Within DFT-LDA, Cs2As2TeSSe4 [P1] (remark: doubtful: it includes the strain energy of another functional's geometry) is found to have an energy of formation of -0.43 eV/atom.

Within r2SCAN-L, rhombohedral CuOSc$_2$ [R3m] (+3% isotropic strain within the (0001) plane) is found to have a density of states within about 0.2 eV of the Fermi level of 0.702 states/eV per atom, a mean Fermi velocity of 2.260 10⁵ m/s, an energy relative to the unstrained cell of 13.62 meV/atom and a mean in-plane stress, positive in tension of 5.135 GPa.